Task: estimate the HSE06 result for Cd5O6Sr in C2/m, monoclinic.
Answer: average bond length from Cd to its 6 closest atoms 2.372 Å